- PdBiSb (#216): r²SCAN+rVV10 cell volume per atom 24.7 Å3/atom
- Sn3TeSe6 (#11): r²SCAN+rVV10 cell volume per atom 28.2 Å3/atom
- CaGa5 (#139): r²SCAN cell volume per atom 19.9 Å3/atom
- Zr2TiNi3PdAs4 (#6): r²SCAN cell volume per atom 16.3 Å3/atom
- KCoCrF6 (#2): r²SCAN+U cell volume per atom 15.3 Å3/atom
- Y2Ni2Ga7Ge (I4mm): r²SCAN cell volume per atom 17.3 Å3/atom
- CsRa2Nb3O10 (#123): r²SCAN cell volume per atom 16.1 Å3/atom
- Cs2NaTbBr6 (Fm-3m): r²SCAN+rVV10 cell volume per atom 35.4 Å3/atom
- C13H9BF2N2O (#9): r²SCAN+rVV10 cell volume per atom 9.7 Å3/atom
- Li4Ni3Co3Sn2O16 (#8): r²SCAN+U cell volume per atom 9.6 Å3/atom
- YInGaSn (#47): r²SCAN cell volume per atom 23.3 Å3/atom
- C16H26Cu2N4O12 (#2): r²SCAN+rVV10 cell volume per atom 8.9 Å3/atom
- Ti6In2Ge (P-62m): r²SCAN cell volume per atom 18.3 Å3/atom
- Ba3Mg2Bi4 (#12): r²SCAN+rVV10 cell volume per atom 36.0 Å3/atom
- KV5Se8 (#8): r²SCAN cell volume per atom 21.4 Å3/atom
- La6Ge2Si (#71): r²SCAN cell volume per atom 30.0 Å3/atom